Calculated properties

| Crystal | Symmetry | Case | Functional | Shortest B–P separation, defect charge 0 [Å] | Magnitude of the B displacement from its lattice site for defect charge 0 [Å] |
|---|---|---|---|---|---|
| ordered In$_{0.5}$Al$_{0.5}$P | P-4m2, #115 | substitutional B on the In site | r²SCAN | 2.08 | 0.01 |